Calculated properties

At the r2SCAN level, Ta₃Mo (#71) shows a V/N of 17.4 Å³/atom.
According to HSE06, YHfSb (P4/nmm) has a density of states within about 0.2 eV of the Fermi energy of 0.630 states/eV per atom.